Formula & Space group & System & Method & Result \\
\hline
NbSe2 & - & sheet, on the lattice of NbS2 & DFT-PBEsol & density of states within about 0.2 eV of the Fermi energy 0.924 states/eV per atom \\
monoclinic Co2PtNiSi4 & Pm, monoclinic & +1.2% axial strain in the [010] direction & DFT-r2SCAN & density of states within about 0.2 eV of the Fermi energy 0.183 states/eV per atom; total energy per atom referenced to zero strain 0.806 meV atom⁻¹; uniaxial tensile stress (negative in compression) 2.100 GPa \\
Ge2AsScO5 & P3m1 & on the lattice of Ge2SbScO5 & rev-vdW-DF2 & density of states within about 0.2 eV of the Fermi energy 0.288 states/eV per atom \\
monoclinic Ta2NbSe2Te4 & Cm, monoclinic & +0.75% axial strain in the [001] direction & optB88-vdW & density of states within about 0.2 eV of the Fermi energy 0.428 states/eV per atom; total energy per atom referenced to zero strain 0.140 meV atom⁻¹; uniaxial tensile stress (negative in compression) 0.242 GPa \\